Calculated properties

Crystal, Symmetry, Method, Total magnetic moment per atom [μ_B/atom]
TeO2, Pbcn, r²SCAN+rVV10, 0.0